DFT results

crystal, symmetry, case, method, remark, result
hexagonal YRh5, P6/mmm, r2SCAN structure, HSE06 + Boltzmann transport with a constant relaxation time, the same calculation in r2SCAN missed its lab check on Hall coefficients for a constant mean free path, ordinary weak-field Hall coefficient at 295 K (negative if electron-like) (field along a) -0.415 ×10⁻¹⁰ m³/C; ordinary weak-field Hall coefficient at 295 K (negative if electron-like) (field along c) 0.476 ×10⁻¹⁰ m³/C; ordinary weak-field Hall coefficient at 295 K (negative if electron-like) (averaged over directions) -0.118 ×10⁻¹⁰ m³/C
Ti2Pd3, Cmcm, "r2SCAN structure, axes c < b < a", HSE06 + Boltzmann transport with a constant relaxation time, the same calculation in r2SCAN missed its lab check on Hall coefficients for a constant mean free path; the mean Hall coefficient's sign depends on the scattering that is assumed, ordinary weak-field Hall coefficient at 295 K (negative if electron-like) (field along a) 1.74 ×10⁻¹⁰ m³/C; ordinary weak-field Hall coefficient at 295 K (negative if electron-like) (field along b) -1.39 ×10⁻¹⁰ m³/C; ordinary weak-field Hall coefficient at 295 K (negative if electron-like) (field along c) -4.27 ×10⁻¹⁰ m³/C; ordinary weak-field Hall coefficient at 295 K (negative if electron-like) (averaged over directions) -1.31 ×10⁻¹⁰ m³/C